Computed values

CoPt2Ni intermetallic (No. 139), (100)-oriented surface, 9.4 Å slab by DFT (PBEsol) → work function 5.32 eV